Simulation summary

We ran r2SCAN on CaPd2Ag [I4/mmm] and found that its shear modulus μ is 34 GPa and its Young modulus is 91 GPa.
In the lab, WS2 (P63/mmc) shows a Young's modulus of 302.4 GPa (monolayer). When 2H-tungsten(IV) sulfide is calculated with r²SCAN+rVV10, the shear modulus μ is 43 GPa and the Young modulus is 105 GPa.
When BaYPd8B2 [P6/mmm] is calculated with r2SCAN, the shear modulus μ is 52 GPa and the Young modulus is 138 GPa.
When Ta4WMn [P4/mmm] is calculated with r2SCAN, the shear modulus μ is 86 GPa and the Young modulus is 229 GPa.
We ran PBEsol on orthorhombic SrPdGa3 [Cmcm, no. 63] and found that its shear modulus μ is 39 GPa and its Young modulus is 100 GPa.
We ran r2SCAN on w-indium mononitride and found that its shear modulus μ is 57 GPa and its Young modulus is 150 GPa.
We ran PBEsol on orthorhombic LaInO3 [Pnma] and found that its shear modulus μ is 58 GPa and its Young modulus is 155 GPa.
We ran r²SCAN+rVV10 on rhombohedral rubidium hexabromouranate(V) [R-3, no. 148] and found that its shear modulus μ is 6 GPa and its Young modulus is 17 GPa.
We ran r2SCAN on orthorhombic BaSrZr2O6 [Cmmm, no. 65] and found that its shear modulus μ is 96 GPa and its Young modulus is 239 GPa.
We ran r2SCAN on monoclinic TaNbO4 [C2/m, no. 12] and found that its shear modulus μ is 112 GPa and its Young modulus is 286 GPa.
When Cs3InAs2 [Ibam] is calculated with r²SCAN+rVV10, the shear modulus μ is 9 GPa and the Young modulus is 22 GPa.
We ran r2SCAN on monoclinic VSiO3 [C2/c, no. 15] and found that its shear modulus μ is 78 GPa and its Young modulus is 199 GPa.
When monoclinic Mg15OsSi16O48 [Cm, no. 8] is calculated with r2SCAN, the shear modulus μ is 107 GPa and the Young modulus is 276 GPa.
We ran r2SCAN on orthorhombic LiEu3O4 [Pnma, no. 62] and found that its shear modulus μ is 57 GPa and its Young modulus is 144 GPa.
When tetragonal Nd2Te [I4/mmm, no. 139] is calculated with r²SCAN+rVV10, the shear modulus μ is 31 GPa and the Young modulus is 80 GPa.
When 2H-YCuO2 is calculated with r²SCAN+U+rVV10, the shear modulus μ is 35 GPa and the Young modulus is 96 GPa.
When AcNiSn [P21/c] is calculated with r2SCAN, the shear modulus μ is 24 GPa and the Young modulus is 63 GPa.
When orthorhombic FeSn4 [Cmme, no. 67] is calculated with r2SCAN, the shear modulus μ is 22 GPa and the Young modulus is 58 GPa.
We ran r²SCAN+rVV10 on orthorhombic MgZn3Te4 [Pmn2_1, no. 31] and found that its shear modulus μ is 20 GPa and its Young modulus is 53 GPa.
When hexagonal Hf5NiAs3 [P6_3/mcm, no. 193] is calculated with r2SCAN, the shear modulus μ is 73 GPa and the Young modulus is 188 GPa.
We ran r2SCAN on cubic Zr2TcAu [Fm-3m, no. 225] and found that its shear modulus μ is 33 GPa and its Young modulus is 93 GPa.
We ran r2SCAN on monoclinic FeRhSb6 [C2/m, no. 12] and found that its shear modulus μ is 56 GPa and its Young modulus is 139 GPa.
We ran r2SCAN on hexagonal PdCr7N16 [P-6m2, no. 187] and found that its shear modulus μ is 131 GPa and its Young modulus is 310 GPa.
When Nd2IrCu [P21/m] is calculated with r2SCAN, the shear modulus μ is 24 GPa and the Young modulus is 67 GPa.